Calculated properties

Task: estimate the DFT (PBEsol) result for ordered NaTaSe1.5S0.5 (space group P3m1) (remark: without LO-TO splitting).
Answer: maximum zone-center phonon frequency (no LO-TO splitting) 368 cm-1

Task: estimate the DFT (PBEsol) result for ordered Sr2Mg0.5Zn0.5Sb2 (space group Cm).
Answer: volume 32.1 Å³ per atom

Q: What does DFT (PBEsol) give for InW3O9 (space group P6mm)?
A: The electronic DOS in a window of about ±0.4 eV centered on the Fermi energy is 0.184 states/eV per atom.

Task: estimate the mBEEF result for Al5CuFeLa (space group Imm2).
Answer: calculated VBM–CBM gap 0.00 eV

Task: estimate the DFT (PBEsol) result for SnSbO4 (space group I-4m2).
Answer: volume 14.5 Å³ per atom

Q: What does r2SCAN meta-GGA give for Zr2Hf3C4N (space group R3m)?
A: The formation energy per atom is -1.31 eV/atom.

Task: estimate the HISS result for Ta6O (space group C2/m).
Answer: electronic DOS in a window of about ±0.4 eV centered on the Fermi energy 0.362 states/eV per atom

Q: What does r2SCAN meta-GGA give for chalcopyrite ZnSiAs2 (space group I-42d) (+2.4% uniaxial strain along [001])?
A: The electron band mass is 0.32 m_e.

Q: What does vdW-DF-C09 give for C6H8N2O2Se (space group P21/c)?
A: The calculated VBM–CBM gap is 2.50 eV.

Q: What does r2SCAN meta-GGA give for ordered W0.75Mo0.25O3 (space group I4mm) (ε_biax = +1% in the (110) plane)?
A: The volume is 14.2 Å³ per atom.

Q: What does AM05 give for PbSi5 (space group Fmm2) (-3% uniaxial strain along [100], other dimensions held)?
A: The electronic DOS in a window of about ±0.4 eV centered on the Fermi energy is 0.152 states/eV per atom.

Q: What does HSE06+D3 give for CTe2 (carbon ditelluride) (space group Pbcn) (ε_biax = -1.2% in the (001) plane)?
A: The maximum first-shell Te–neighbour separation r_max is 1.896 angstrom.

When LaAsO4 (P21/c) is measured, the formation enthalpy is -1556.9 kJ/mol (298 K).
Task: estimate the MACE-MPA-0 (machine-learned potential) result for LaAsO4 (lanthanum arsenate) (space group I4_1/a).
Answer: formation energy per atom -2.55 eV/atom

Q: What does HSE06 hybrid DFT give for CaTe (space group Pm-3m) (at 0.5 GPa)?
A: The calculated smallest direct gap is 0.378 eV.

Task: estimate the DFT-LDA result for PtHfO4 (space group I4_1md) (remark: doubtful: it includes the strain energy of another functional's geometry).
Answer: formation energy per atom -2.29 eV/atom

Task: estimate the HSE06 hybrid DFT result for Zr3AlN (space group Cmcm) (+1.5% uniaxial strain along [001]).
Answer: calculated VBM–CBM gap 0.00 eV